Computed values

When RhMn2C2 (space group Cmcm, orthorhombic) is calculated with GGA-PBE, the lattice constant a is 2.843 Å, the lattice constant b is 9.859 Å and the lattice constant c is 14.11 Å.